Computed values

When an O atom (bonded to 2 In and 1 Zn; to 2 In, 1 Ga and 1 Zn without the defect; 2.94 Å from the defect) at an O vacancy (charge 0; the missing O was bonded to 1 In and 1 Ga; nearest metals In at 1.6 Å, Ga at 1.6 Å, In at 3.2 Å, Zn at 3.6 Å and Ga at 3.8 Å) in InGaZnO₄ (amorphous, low density, 4.75 g/cm³) is calculated with DFT-r2SCAN (remark: such values missed their lab check; a learned potential made the glass), the ¹⁷O quadrupolar coupling constant C_Q is 3.98 MHz and the quadrupolar asymmetry parameter ηQ is 0.73. We ran DFT-r2SCAN on F on O's site next to F on O's site in monoclinic HfO2 (P21/c) (charge -2, on the O site with 3 Hf at 2.04 to 2.14 Å, atom: Hf with 5 O at 2.06 to 2.66 Å and 1 F at 2.25 Å, 1.8 Å from the defect) and found that its net Bader charge on Hf in the ground state is 1.80 e and its Δq_Bader(Hf) relative to the pristine bulk is -0.85 e. We ran DFT-HSE06 on the B_Al–O_N center in wurtzite aluminum nitride (P6₃mc) (most favourable atomic arrangement for each defect charge) (remark: not checked against measurements) and found that its change in defect formation energy at -1.5% volumetric strain under hydrostatic deformation, charge state 0 is -115 meV, its change in defect formation energy at +1.5% volumetric strain under hydrostatic deformation, charge state 0 is 108 meV, its E_form(ε_biax = -2%) − E_form(ε_biax = 0), (001) plane, q = 0 is -221 meV, its E_form(ε_biax = +2%) − E_form(ε_biax = 0), (001) plane, q = 0 is 151 meV, its formation energy at -1% strain under [100] uniaxial stress relative to the unstrained crystal, charge state 0, energetically most favourable orientation is -116 meV and its formation energy at +1% strain under [100] uniaxial stress relative to the unstrained crystal, charge state 0, energetically most favourable orientation is -11 meV. We ran rev-vdW-DF2 on the cyclic adsorbate cyclo[C(CHCH)CHCHCHCH] on a Co(0001) slab (remark: this method missed its lab check) and found that its reaction energy of formation from gaseous CH₄ and gaseous H₂ is 6.38 eV. We ran optB86b-vdW on r2SCAN geometries on a Cu_Ti center in dititanium nitride (P4₂/mnm) (chemical-potential range limited by precipitation of the pure elements or by vacancies forming spontaneously, without other compounds as competing phases) (remark: not checked against measurements) and found that its solution energy of Cu under Ti-rich conditions, relative to bulk Cu is 3.22 eV and its solution energy of Cu under N-rich conditions, relative to bulk Cu is 1.04 eV. When the etch step (*O)3Si(CH3) + HF(g) → (*O)2SiF(CH3) + *OH (HF breaking the Si-O back bond) on a-SiO₂ (4.1 Si-CH₃/nm²) (initial coordination shell of the reacting Si: 3 O at 1.62, 1.64 and 1.67 Å plus 1 C at 1.85 Å, scissile bond 1.62 Å, supercell area 1.45 nm²) is calculated with transition-state theory on rev-vdW-DF2//r2SCAN+rVV10 (remark: r2SCAN+rVV10 missed its lab check on barriers; may include the release of crowding strain; one patch of a glass that a learned potential made; one site of one small amorphous model), the log10(r/s⁻¹) for barrier crossing per vacant site from the gas at 1 Torr and 25 °C is -8.5, the log10(r/s⁻¹) for barrier crossing per vacant site from the gas at 1 Torr and 250 °C is -3.9, the log10(r/s⁻¹) for barrier crossing per vacant site from the gas at 1 Torr and 600 °C is -1.3, the log10 of the forward rate constant (s⁻¹) at 25 °C, starting from the adsorbed reactant is -5.2, the log10 of the forward rate constant (s⁻¹) at 250 °C, starting from the adsorbed reactant is 2.0 and the log10 of the forward rate constant (s⁻¹) at 600 °C, starting from the adsorbed reactant is 5.8. We ran ωB97X-D3(BJ) on gaseous AlH2(NEtMe2)⁻ (singlet, anion of: (ethyldimethylamine)dihydridoaluminium) and found that its zero-point vibrational energy is 4.406 eV. We ran DFT-r2SCAN on a Ga atom (bonded to 4 O; 3.78 Å from the defect) at an O vacancy holding two H (charge 0; as two H on metals; the missing O was bonded to 2 In, 1 Ga and 1 Zn; nearest metals Zn at 1.9 Å, In at 2.2 Å, Ga at 2.3 Å, In at 2.6 Å and Zn at 3.1 Å) in a-InGaZnO (In:Ga:Zn = 2:1:2) (remark: not checked against measurements; a learned potential made the glass; includes a lasting rearrangement of the glass; with the core hole its sign may differ) and found that its initial-state chemical shift of the Ga 1s binding energy from its mean in the defect-free film is 0.00 eV and its initial-state ΔBE(Ga 1s) vs. the same atom without the defect is 0.02 eV. We ran DFT (LDA) on the antipolar Pbca phase of HfO₂ with Sr substituted on 3.12% of the cation sites and 1.56% of the O sites vacant for charge compensation (lattice-matched to the polar phase's (001) plane under -3% biaxial strain, own minimum-energy orientation, cation disorder from a single Hf₃₁SrO₆₃ SQS) (remark: not checked against measurements) and found that its energy difference from the polar Pca2_1 film, E − E_film(Pca2_1) is -91.2 meV per formula unit. When the gas-phase dissociative electron attachment e⁻ + SiCl3(OPh) → SiCl3⁻ + OPh is calculated with r2SCAN-D4//ωB97X-D3(BJ) (remark: not checked against measurements), the thermochemical onset at 0 K is 1.17 eV. When a neutral Te atom interacting with a neutral Tl atom in vacuum (Φ = V/VC, with VC the bare-nucleus Coulomb repulsion, lowest electronic state found) is calculated with scalar-relativistic r2SCAN (remark: not checked against measurements), the V(r)/[Z₁Z₂e²/(4πε₀r)] at a separation of 0.9 Å is 0.00852, the V(r)/[Z₁Z₂e²/(4πε₀r)] at a separation of 1 Å is 0.00601 and the V(r)/[Z₁Z₂e²/(4πε₀r)] at a separation of 1.1 Å is 0.00422. We ran r2SCAN-D4//ωB97X-D3(BJ) on the gas-phase dissociation GaMe(OH2) → Ga(OH2) + CH3 (remark: not checked against measurements) and found that its BDE at 0 K is 2.49 eV. We ran DFT-r2SCAN on a Ru_Si center in 4H-silicon carbide (most favourable atomic arrangement for each defect charge) (remark: not checked against measurements) and found that its transition level ε(+1/0) measured from the VBM is 0.44 eV, its pressure dependence of the (+1/0) level above EV, d(ET − EV)/dP is 4 meV/GPa and its pressure coefficient of the (+1/0) transition level relative to the conduction band, as depth below the CBM is -1 meV/GPa. We ran HSE06 on r2SCAN geometries on an In atom (neighbours O at 2.02, 2.11, 2.17, 2.17 and 2.39 Å; nearest metal In at 3.14 Å; 4.36 Å from the defect) at an O vacancy holding one H (charge 0; as H on metal; the missing O was bonded to 3 In and 1 Zn; nearest metals Ga at 1.7 Å, In at 1.8 Å, In at 2.3 Å, Zn at 2.9 Å and In at 3.6 Å) in amorphous In-Ga-Zn oxide (In:Ga:Zn = 2:1:1) (remark: a learned potential made the glass; this form is never the stable one in HSE06) and found that its site-projected s spin magnetisation (PAW sphere) is 0.004 electrons, its p-electron spin moment of the atom within its PAW sphere is 0.001 electrons and its nd↑ − nd↓ in the atom's PAW sphere is 0.000 electrons. We ran transition-state theory on r2SCAN+rVV10 (no better than guessing on published processes) on the initial uptake of Mo(CO)6 after the inhibitor benzotriazole (100 Pa; a layer with a one-molecule gap in each cell wherever it stays) on bare W(110) versus amorphous Si3N4 with 4.3 NH2 and 4.3 NH per nm² (precursor at 10 Pa) (remark: this method missed its lab check on sticking probabilities; first steps on ideal surfaces, not a film's selectivity; one patch of a glass that a learned potential made; the slab has a lower form; this approach missed its lab check on selectivity; uptake on Si3N4 may be too high; uptake on W(110) may be too high) and found that its orders of magnitude by which uptake on W(110) is faster than on Si₃N₄ at 150 °C is 13.4, its orders of magnitude by which uptake on W(110) is faster than on Si₃N₄ at 250 °C is 11.6 and its orders of magnitude by which uptake on W(110) is faster than on Si₃N₄ at 350 °C is 10.3. We ran r2SCAN+rVV10 on Zn and Ge co-doped wurtzite GaN (16.7% and 16.7% of cation sites, respectively) (fully relaxed, single Ga₃₂Zn₈Ge₈N₄₈ SQS) (remark: this method missed its lab check) and found that its high-frequency dielectric constant perpendicular to the c axis is 5.64 and its high-frequency dielectric constant parallel to the c axis is 5.82. When MoF6 adsorbed on a full inhibitor layer of butanethiol (bound by BuSH → C4H9S* + ½ H2; 5.6 per nm²), less one molecule per cell, on pristine TiN(100) (1.78 nm² supercell) is calculated with r2SCAN+rVV10 (remark: not checked against measurements; it binds more strongly between the inhibitors; the adsorbed precursor is ionized, so this holds only at about one per cell; the reference layer relaxed to a lower form), the molecular adsorption energy (negative if bound) is -1.12 eV. We ran rev-vdW-DF2//r2SCAN+rVV10 on the reaction PH3(g) → PH2* + H* (dissociative adsorption) at the two atoms of one dimer (bare Si and bare Si) on clean Si0.25Ge0.75(001)-2×1, strained to the lattice of Si (−3.0%) (2.36 nm² cell) (remark: not checked against measurements; one random arrangement of the alloy) and found that its adsorption energy prior to reaction, negative for binding is -1.01 eV and its product energy referenced to the separated reactants is -1.99 eV. We ran HSE06-D3(BJ)//r2SCAN+rVV10 on the reaction Si2H6(g) → SiH3* + SiH3* (dissociative adsorption; the two halves go to facing atoms of two dimer rows) at whichever two nearby dimer atoms give the lowest path (bare Ge and bare Ge) on clean strained-Ge (001) surface (2×1, +1.5% in-plane strain) (2.64 nm² surface cell) (remark: r2SCAN+rVV10 missed its lab check on barriers; a lower path may exist; other bonds change too; the product isn't quite the equation's) and found that its activation energy of the reverse reaction is 0.31 eV. We ran unimolecular rate theory on ωB97M(2)//PBE0-D3(BJ) on gaseous WCl3 (10 Pa diluted in 100 Pa N₂) (remark: the same calculation in ωB97M-V missed its lab check on main-group rates; a ground state's spin is unsure) and found that its common logarithm of the upper bound to the total one-step unimolecular thermal decomposition rate in s⁻¹ at 100 °C is -45.3, its common logarithm of the upper bound to the total one-step unimolecular thermal decomposition rate in s⁻¹ at 200 °C is -33.0, its common logarithm of the upper bound to the total one-step unimolecular thermal decomposition rate in s⁻¹ at 300 °C is -25.1 and its common logarithm of the upper bound to the total one-step unimolecular thermal decomposition rate in s⁻¹ at 400 °C is -19.6. We ran ωB97M-V/SMD//B3LYP-D4 on the second transition state in the aqueous cleavage of the Si-Si bond of Si(SiH3)2(OH)-SiH3 (a cluster model of silicon) by OH⁻ (3 further explicit waters, etchant at 1 mol/L, associative path; at this point: Si-Si breaks) and found that its Wiberg bond order between the central Si and the leaving Si is 0.07, its IAO net charge q(Si) of the central atom is 1.06 e and its IAO-derived partial atomic charge on the Si being displaced is -0.28 e. We ran rev-vdW-DF2//r2SCAN+rVV10 on the reaction Ge (second layer) + Si (top layer) → Ge (top layer) + Si (second layer) (direct exchange between the top two layers; the two bonded atoms swap places directly, with no adatom or vacancy to help) on clean strained-Si (001) surface (2×1, +1.5% in-plane strain) (2.44 nm² surface cell) (remark: not checked against measurements; a bare dimer is flat rather than buckled in some state; a higher saddle may lie on the way; its electronic state is in doubt; on this stretched face a flat dimer may be lower) and found that its activation barrier is 1.58 eV and its activation energy of the reverse reaction is 1.93 eV. When the reaction [C2H3O2]* + Hf(NEtMe)4 → NEtMe* + [C2H3O2]Hf(NEtMe)3* (Hf(NEtMe)4 = tetrakis(ethylmethylamido)hafnium) at a full inhibitor layer of acetic acid (bound by AcOH → C2H3O2* + ½ H2; 7.6 per nm²) on bare Ru(0001) surface (at a gas pressure of 10 Pa, in a 1.57 nm² simulation cell) is calculated with transition-state theory on optB88-vdW//r2SCAN+rVV10 (remark: not checked against measurements; a surface atom is drawn up, over an unknown barrier; from a constrained structure, not a true saddle; with estimated vibrations), the log10 of the forward rate constant from the adsorbed state (s⁻¹) at 250 °C is -49.8. When the reaction SiCl2SiCl3* → SiCl3* + SiCl2* on Si-terminated TiSi(210) (axes b < c < a) is calculated with optB88-vdW//rev-vdW-DF2 (remark: not checked against measurements), the ΔE of reaction with adsorbates at infinite separation is -0.50 eV. When an O atom (bonded to 1 Ga and 2 Zn; 2.65 Å from the defect) at interstitial H (charge -1; as H on metal; nearest metals Ga at 1.6 Å, Ga at 2.5 Å, Zn at 2.8 Å, Zn at 2.9 Å and Zn at 3.4 Å) in amorphous In-Ga-Zn oxide (In:Ga:Zn = 1:3:2) is calculated with HSE06 on r2SCAN geometries (remark: such values missed their lab check; a learned potential made the glass; usually not the lowest form at this charge; includes a lasting rearrangement of the glass), the ¹⁷O quadrupolar coupling constant C_Q is 4.49 MHz. When the reaction Mg* + 2 Cl* + 2 PMe3(g) → Mg vacancy + MgCl2(PMe3)2(g) at a top Mg atom (originally bonded to 5 Cl) on (101̄4)-oriented MgCl₂ surface (1.56 nm² surface cell) is calculated with HSE06-D3(BJ)//r2SCAN+rVV10 (remark: not checked against measurements), the net reaction energy per atom removed is 1.23 eV. We ran r2SCAN+rVV10 on Mg and Hf co-doped wurtzite AlN (16.7% and 16.7% of cation sites, respectively) ((0001)-oriented film at -1% biaxial strain, single Al₃₂Mg₈Hf₈N₄₈ special quasirandom structure, monodomain) (remark: this method missed its lab check) and found that its effective piezoelectric coefficient d33,f of a clamped film along the film normal is 7.96 pm/V. When a neutral K atom interacting with a neutral Ni atom in vacuum (head-on impact, CM-frame energies, lowest electronic state obtained) is calculated with scalar-relativistic r2SCAN (remark: not checked against measurements), the distance of closest approach r0 at E = 1000 eV is 0.502 Å and the distance of closest approach r0 at E = 3000 eV is 0.3348 Å. When interstitial F in CuAl2 (I4/mcm) (most stable site, F next to 2 Al) is calculated with DFT-r2SCAN, the partial charge on fluorine from Bader analysis is -1.02 e and the QTAIM atomic basin volume of F is 10.7 Å^3. When the reaction Zr* + 4 F* + 2 SiCl4(g) → Zr vacancy + ZrF2Cl2(g) + 2 SiFCl3(g) at a top Zr atom (originally bonded to 6 F) on ZrF₄(1̄11) in the β phase (1.80 nm² surface cell) is calculated with r2SCAN+rVV10 (remark: this method missed its lab check on which materials etch), the net reaction energy per atom removed is 2.05 eV. We ran ωB97M-V//ωB97X-D3(BJ) on the gas-phase ion-pair formation e⁻ + Mo(NtBu)Me2 → Mo(NtBu)Me⁺ + CH3⁻ + e⁻ (remark: not checked against measurements) and found that its thermochemical onset at 0 K is 8.99 eV. When the aqueous-phase ligand exchange [Co(H₂O)₆]²⁺ + C₃H₃N₂⁻ → [Co(C₃H₄N₂)(OH)(H₂O)₄]⁺ + H₂O (ligand, in any protonation state: pyrazole) is calculated with ωB97M-V/SMD//B3LYP-D4 with 12 explicit outer waters (remark: this method missed its lab check; the method's mean absolute error on like measurements is 1.8 log units), the binding constant expressed as log10 K at 25 °C is 8.7 and the ΔrG° at 25 °C is -49.7 kJ mol⁻¹.